First-principles data

We ran DFT (r2SCAN) on an O atom (bonded to 1 In, 1 Ga and 2 Zn; 3.04 Å from the defect) at an O vacancy (charge +2; the missing O was bonded to 2 In, 1 Ga and 1 Zn; nearest metals In at 2.4 Å, In at 2.5 Å, Zn at 2.5 Å, Ga at 2.9 Å and Ga at 3.4 Å) in amorphous InGaZnO4 (cooled at 3 K/ps) (remark: not checked against measurements; a learned potential made the glass; without the cell's charged background, about 0.2 eV higher per unit of positive charge; with the core hole its sign may differ) and found that its initial-state O 1s binding-energy shift (relative to its element's mean in the defect-free film) is 0.46 eV and its initial-state O 1s binding-energy shift (relative to the same atom without the defect) is 0.23 eV. We ran DFT (r2SCAN) on a defect pair of a nitrogen-for-oxygen substitution and a phosphorus-for-silicon substitution (N_O–P_Si) in α-quartz silicon dioxide (charge 0, C1 symmetry, local vibrational mode: the 3rd highest of 3, in a phonon gap) and found that its share of the mode's kinetic energy (on an O 1.57 Å from the defect's P, the higher in share of 2 such) is 0.34, its share of the mode's kinetic energy (on an O 1.57 Å from the defect's P, the lower in share of 2 such) is 0.30 and its share of the mode's kinetic energy (on the defect's P) is 0.14.